{"formula": "In vacancy with 3 added H atoms near the amorphous Al2O3/amorphous In3GaZn2O8 interface", "case": "2.3 Å deep in a-In3GaZn2O8, measured from interface 1", "xc": "TASK", "remark": "one site in one model; a metastable level in HSE06; the glass itself may hold the carrier; the same calculation in HSE06 missed its lab check", "+2/+1 trap level above the valence band edge of amorphous In3GaZn2O8 [eV]": 0.92}
{"formula": "hydrogen interstitial near the heterointerface of an amorphous HfO2 film on amorphous In3GaZn2O8", "case": "within amorphous HfO2, 0.6 Å off interface 1, attached to 1 O in charge state q = +1, to 2 Hf and 1 Zn in charge state q = -1", "xc": "HISS", "remark": "one site in one model; one charge is only metastable; the same calculation in HSE06 missed its lab check", "+1/0 trap level above the valence band edge of amorphous In3GaZn2O8 [eV]": 5.48, "+1/-1 trap level above the valence band edge of amorphous In3GaZn2O8 [eV]": 3.69}